Computed values

We ran MACE-MPA-0 (machine-learned potential) on TlNiAlF6 [P312] (+3.6% biaxial strain in the (0001) plane, other dimensions held) and found that its energy relative to the unstrained cell is 15.76 meV/atom and its mean in-plane stress, positive in tension is 4.072 GPa. We ran MACE-MPA-0 (machine-learned potential) on KNaNb2Se6 [Cmm2] and found that its lowest optical phonon at the zone centre (negative if imaginary) is 31.75 cm⁻¹. When Au₃Ag₂MgLi [No. 5] is calculated with N12, the formation energy is -0.15 eV per atom. We ran PBEsol on SnTiS₄ [No. 82] and found that its electron effective mass is 0.65 electron masses. When GaCr₂N [No. 160] (AFM, alternating (112̄0) planes) is calculated with PBEsol, the volume is 10.9 Å³ per atom. We ran PBEsol on Sn2SeO5 [P-421c] and found that its volume is 18.0 Å³ per atom. We ran rSCAN on Al₅N₃As₂ [No. 139] (remark: doubtful: it includes the strain energy of another functional's geometry) and found that its formation energy is -0.36 eV per atom. When Bi₂In [No. 191] is calculated with r²SCAN, the density of states within about 0.2 eV of the Fermi level is 0.496 states/eV per atom. When AgBaPO₄ [No. 82] is calculated with PBEsol, the hole mass (harmonic mean over directions) is 6.909 m_e and the median energy of the optical transitions is 9.927 eV. When Nb₆Ta [No. 139] (biaxially strained by +1.6% in the (001) plane) is calculated with PBEsol, the density of states within about 0.2 eV of the Fermi level is 1.521 states/eV per atom and the mean in-plane stress, positive in tension is 3.225 GPa. We ran PET-OMat-S (machine-learned potential) on WNiAs₂ [No. 194] and found that its shear modulus (Hill average) is 71.77 GPa, its Young's modulus (Hill average) is 186.7 GPa, its elastic constant C11 is 224.3 GPa, its elastic constant C12 is 101.0 GPa, its elastic constant C13 is 125.6 GPa and its elastic constant C33 is 262.2 GPa. We ran r²SCAN on MgCd6S7 [R3m] and found that its volume is 25.0 Å³ per atom. When Pd₄Fe [No. 87] (all spins aligned parallel) is calculated with AM05, the magnetic moment is 0.88 μB per atom. We ran MACE-MPA-0 (machine-learned potential) on NiCaO₃ [No. 221] and found that its bulk modulus is 99 GPa. When LuScC3N6 [Cm] is calculated with PBEsol, the electron effective mass is 0.87 electron masses. When PtSSe [No. 156] (at a pressure of 6 GPa) is calculated with rev-vdW-DF2, the volume is 17.6 Å³ per atom. We ran HSE06 on Ni₇Pt [No. 187] (uniaxial strain ∥ [112̄0]: +1.5%) (remark: doubtful: the cell isn't fully relaxed) and found that its volume is 12.4 Å³ per atom. When Hg₂Cd₄SeSTe₄ [No. 21] is calculated with HSE06, the volume is 32.5 Å³ per atom. We ran rVV10 on PtSnZrSe₆ [No. 156] (biaxially strained by +3% in the (0001) plane) and found that its density of states within about 0.2 eV of the Fermi level is 0.183 states/eV per atom, its energy relative to the unstrained cell is 16.44 meV/atom and its mean in-plane stress, positive in tension is 3.394 GPa. When SrMg4O5 [C2/m] is calculated with r²SCAN, the lattice constant a is 10.12 Å, the lattice constant b is 3.056 Å, the lattice constant c is 8.071 Å, the density is 3.910 g/cm³, the mean distance to the nearest neighbour is 2.104 Å and the β of the conventional cell is 115.7 °. When BS (boron monosulfide) [No. 42] is calculated with rev-vdW-DF2, the reflectance at 589 nm is 21.38 %, the refractive index at 589 nm is 2.720, the extinction coefficient at 589 nm is 0.000, the refractive index at 193 nm is 3.906 and the extinction coefficient at 193 nm is 2.997. When RuNb₂ [No. 140] is calculated with SevenNet-l3i5 (machine-learned potential), the shear modulus (Hill average) is 9.06 GPa, the Young's modulus (Hill average) is 26.73 GPa, the elastic constant C11 is 215.9 GPa, the elastic constant C12 is 208.7 GPa, the elastic constant C13 is 152.5 GPa and the elastic constant C33 is 198.8 GPa. When Co₂Fe₃ [No. 164] (under biaxial strain of -4.5% in the (0001) plane, other dimensions fixed) is calculated with PBEsol, the density of states within about 0.2 eV of the Fermi level is 0.826 states/eV per atom, the spin polarisation near the Fermi level is -24.53 %, the largest spin moment on one atom is 2.620 μB, the energy relative to the unstrained cell is 76.45 meV/atom and the mean in-plane stress, positive in tension is -24.19 GPa. When CdRb₄As₂ [No. 166] is calculated with HSE06, the elastic constant C13 is 6.33 GPa, the elastic constant C33 is 32.81 GPa, the elastic constant C44 is 4.24 GPa, the Poisson's ratio (Hill average) is 0.293, the longitudinal speed of sound in a polycrystal is 2.612 km/s and the transverse speed of sound in a polycrystal is 1.412 km/s.